RPBE//rev-vdW-DF2 run on surface reaction CH3C(O)C(CH)CH2(ads) + O(ads) → CH2C(CH)C(CH2)O(ads) + OH(ads) on Ru(10-11) (remark: not checked against measurements) finished: Δ_rE for separately adsorbed species = 0.45 eV